Simulation summary

PET-OMat-S (machine-learned potential) run on (010) CsK2Br3 surface (Immm), 13.7 Å film finished: surface energy = 0.07 J/m2